Within r²SCAN, Ta2Nb2C5 (Cm) (-1.2% biaxial strain parallel to (001)) is found to have a longest C bond length in the first coordination shell of 2.336 Å and an out-of-plane strain normal to (001) of 0.787 %.

Within HSE06+D3, C38H22 (P21/c) (at 2 GPa) is found to have a longest C bond length in the first coordination shell of 1.424 Å and a volumetric change of -12.17 %.

Within r²SCAN, post-aragonite calcium carbonate is found to have a longest C bond length in the first coordination shell of 1.302 Å.

C3H5N3O8 (Cmc21) (-0.5% biaxial strain parallel to (001)) was studied in r2SCAN+D3(BJ), where its longest C bond length in the first coordination shell equals 1.087 Å and its out-of-plane strain normal to (001) equals 0.305 %.

C6H4S4 (P-1) (at 4 GPa) was studied in r2SCAN+D3(BJ), where its longest C bond length in the first coordination shell equals 1.349 Å and its volumetric change equals -16.55 %.

C51H33Cl3O4S4 (P1) was studied in HSE06+D3, where its longest C bond length in the first coordination shell equals 1.537 Å.

C14H10N4O4 (P-1) (ε_[100] = -0.8%, uniaxial) was studied in r2SCAN+D3(BJ), where its longest C bond length in the first coordination shell equals 1.425 Å.

GeSiCSn (I212121) (ε_[010] = +2%, uniaxial) was studied in HSE06, where its longest C bond length in the first coordination shell equals 1.932 Å and its mean lateral strain ε_lat equals -0.537 %.

Within rVV10, C14H6Br2O2 (P-1) is found to have a longest C bond length in the first coordination shell of 1.478 Å.

HfZr5C6 (C2/m) (+2.25% biaxial strain in the (100) plane) was studied in r²SCAN, where its longest C bond length in the first coordination shell equals 2.391 Å and its out-of-plane strain normal to (100) equals -1.174 %.

C10H7Sb3 (P-1) (at 3 gigapascals) was studied in rVV10, where its longest C bond length in the first coordination shell equals 1.434 Å and its volumetric change equals -15.81 %.

SrCF (C2/m) (-4.5% biaxial strain in the (001) plane) was studied in HSE06, where its longest C bond length in the first coordination shell equals 1.245 Å and its out-of-plane strain normal to (001) equals 4.192 %.

Within r2SCAN+D3(BJ), C5H6N2O5 (P-1) (-2.4% biaxial strain in the (001) plane) is found to have a longest C bond length in the first coordination shell of 1.493 Å and an out-of-plane strain normal to (001) of 2.122 %.

Within r2SCAN+D3(BJ), C16H15 (P-1) (at 2 gigapascals) is found to have a longest C bond length in the first coordination shell of 1.496 Å and a volumetric change of -11.20 %.

Within PBEsol, Cr4Cu2CN (Pmm2) (ε_[001] = +0.75%, uniaxial) (remark: doubtful) is found to have a longest C bond length in the first coordination shell of 1.975 Å and a mean lateral strain ε_lat of -0.138 %.

Within HSE06+D3, C2I4O2Pt2 (C2/c) (at 6 gigapascals) is found to have a longest C bond length in the first coordination shell of 1.137 Å and a volumetric change of -26.95 %.

Within HSE06+D3, C2F4 (P21/c) (at 2 GPa) is found to have a longest C bond length in the first coordination shell of 1.317 Å and a volumetric change of -11.76 %.

Within r2SCAN+D3(BJ), C9H8BrNO (P-1) (at 6 gigapascals) is found to have a longest C bond length in the first coordination shell of 1.492 Å and a volumetric change of -19.10 %.

Within r2SCAN+D3(BJ), C16H10HgN4O2 (P-1) (at 4.5 gigapascals) is found to have a longest C bond length in the first coordination shell of 1.446 Å and a volumetric change of -15.11 %.

Within HSE06+D3, CH5NO2 (Pc) (at 2 gigapascals) is found to have a longest C bond length in the first coordination shell of 1.102 Å and a volumetric change of -8.784 %.

C7H9NO2S (P1) (-0.75% biaxial strain in the (100) plane) was studied in r2SCAN+D3(BJ), where its longest C bond length in the first coordination shell equals 1.495 Å and its out-of-plane strain normal to (100) equals 0.718 %.

C18H16N2O4 (P-1) was studied in HSE06+D3, where its longest C bond length in the first coordination shell equals 1.474 Å.

Within r2SCAN+D3(BJ), C4H10F4GeS2 (P21/c) (at 3 GPa) is found to have a longest C bond length in the first coordination shell of 1.089 Å and a volumetric change of -11.09 %.

Si5C (P2/m) (-0.75% biaxial strain parallel to (001)) was studied in r²SCAN, where its longest C bond length in the first coordination shell equals 1.630 Å.

C10H10Br2N2 (P-1) (at 4 gigapascals) was studied in rVV10, where its longest C bond length in the first coordination shell equals 1.465 Å and its volumetric change equals -16.69 %.

Sn4SiCGe4 (P1) was studied in r²SCAN, where its longest C bond length in the first coordination shell equals 1.899 Å.

Within rVV10, C27H22N2O (P-1) (at 3 gigapascals) is found to have a longest C bond length in the first coordination shell of 1.523 Å and a volumetric change of -12.05 %.

Within r2SCAN+D3(BJ), C8H6O4 (P-1) (at 2 gigapascals) is found to have a longest C bond length in the first coordination shell of 1.454 Å and a volumetric change of -9.533 %.

C4H4FN3O (P21/c) (at 6 gigapascals) was studied in HSE06+D3, where its longest C bond length in the first coordination shell equals 1.409 Å and its volumetric change equals -18.55 %.

Si2CO6 (C2) (+1% biaxial strain parallel to (001)) was studied in PBEsol, where its longest C bond length in the first coordination shell equals 1.390 Å and its out-of-plane strain normal to (001) equals -0.561 %.

Sc2W2BC2 (P1) (+0.8% biaxial strain parallel to (001)) was studied in r²SCAN, where its longest C bond length in the first coordination shell equals 2.371 Å and its out-of-plane strain normal to (001) equals -0.341 %.

Within r2SCAN+D3(BJ), C2N2S2Se (Pnma) (+2.4% biaxial strain parallel to (001)) is found to have a longest C bond length in the first coordination shell of 1.163 Å and an out-of-plane strain normal to (001) of -2.274 %.